Computed values

Formula, Space group, Case, Method, Incompressibility [GPa]
Ti₂Ni₄ZnAl, "P3̄m1, #164", cell parameters taken from Hf₂Ni₄ZnAl, DFT (PBEsol), 116
PN₂Cl₅, "P1, #1", -, PET-MAD-S 1.6+D3(BJ) (machine-learned potential), 6